{"compound": "substitutional Al on the Zr site with a paired O vacancy at the 180° domain boundary on the (100) plane in polar Pca2₁ ZrO₂", "system": "with the tetragonal pattern reversed and the polar layers in register, charge +1, defect at (0, 0, 0) and (-0.25, -0.25, 0.25) of the non-polar parent's cell, 3-fold O site, one defect per 51 Å² of wall", "method": "r2SCAN+rVV10", "min. Al bond length (most stable DW site) [Å]": 1.87, "net Bader charge of Al at its preferred position at the wall [e]": 2.59, "smallest Al bond length, lower-energy domain [Å]": 1.83, "Bader atomic charge of Al in the domain where it is most stable [e]": 2.58}
{"compound": "substitutional Al on the Hf site with a paired O vacancy at the 180° domain boundary on the (100) plane in polar Pca2₁ HfO₂", "system": "with the tetragonal pattern reversed and the polar layers in register, charge +1, defect at (0, 0, 0) and (-0.25, -0.25, 0.25) of the non-polar parent's cell, 3-fold O site, one defect per 51 Å² of wall", "method": "r2SCAN+rVV10", "min. Al bond length (most stable DW site) [Å]": 1.87, "net Bader charge of Al at its preferred position at the wall [e]": 2.59, "smallest Al bond length, lower-energy domain [Å]": 1.83, "Bader atomic charge of Al in the domain where it is most stable [e]": 2.58}
{"compound": "Al in place of Hf at the 180° domain wall on (110) in polar orthorhombic (Pca21) Hf0.5Zr0.5O2", "system": "with the tetragonal pattern reversed and the polar layers in register, cations ordered in planes that alternate along c, charge -1, defect at (0, 0, 0) of the non-polar parent's cell, one defect per 74 Å² of wall", "method": "r2SCAN+rVV10", "min. Al bond length (most stable DW site) [Å]": 1.85, "net Bader charge of Al at its preferred position at the wall [e]": 2.59, "smallest Al bond length, lower-energy domain [Å]": 1.89, "Bader atomic charge of Al in the domain where it is most stable [e]": 2.60}
{"compound": "Al in place of Ga at the 180° domain wall on (10-10) in wurtzite GaN", "system": "the zigzag inversion boundary IDB*, charge 0, one defect per 99 Å² of wall", "method": "r2SCAN+rVV10", "min. Al bond length (most stable DW site) [Å]": 1.87, "net Bader charge of Al at its preferred position at the wall [e]": 2.50, "smallest Al bond length, lower-energy domain [Å]": 1.89, "Bader atomic charge of Al in the domain where it is most stable [e]": 2.50}